Calculated properties

When C₈H₁₆N₂O₆Zn [P2₁/c] is calculated with r2SCAN+rVV10, the formation energy per atom is -0.56 eV per atom.